1. hexagonal hafnium diboride, -0.8% uniaxial strain along [0001]: r2SCAN N(E) within ~0.2 eV of E_F 0.097 states/eV per atom, ħω_p (directional average) 4.809 eV, Drude plasma frequency for light polarized in the basal plane 4.902 eV, unscreened plasma frequency along c 4.618 eV, (ρλ)_avg over directions 22.01 10⁻¹⁶ Ω m², ρ_0λ within the basal plane 21.09 10⁻¹⁶ Ω m²